- Mg2SeI2, Te substituting for Se in a sheet, 1 in 9: r2SCAN+D3(BJ)-ATM VBM depth below vacuum 6.43 eV
- ordered In₀.₃₇₅Ga₀.₆₂₅P₀.₈₇₅As₀.₁₂₅ (#8), neutral P-on-Ga antisite defect (site 2 of 5), supercell size: 32 atoms: HSE06 hybrid DFT calculated HOMO-LUMO gap 0.000 eV